Calculated properties

TiSi$_2$ (Cmcm), Ar$_\text{i}$ migration, argon substitutes for and ejects a lattice silicon atom during migration, bottleneck saddle for 3D percolation, 3 Ti and 4 Si around Ar, host Si pushed off the lattice sites by r2SCAN -> shortest Ar-Ti distance 2.22 Å, shortest Ar-Si distance 2.26 Å, distance of Ar from the nearest ideal Si site (a vacated one) 1.29 Å
Ti2AlC (P63/mmc), Ar migration by the interstitial mechanism, on the way Ar takes a site of Al and pushes that atom out, at the highest saddle for diffusion in three dimensions, Ar next to 3 Ti and 1 C and 3 Al, host C displaced off the lattice sites by r2SCAN -> shortest Ar-Ti distance 2.19 Å, shortest Ar-C distance 2.60 Å, shortest Ar-Al distance 2.75 Å, distance of Ar from the nearest ideal C site (a vacated one) 1.74 Å, length of Ar's hop 2.33 Å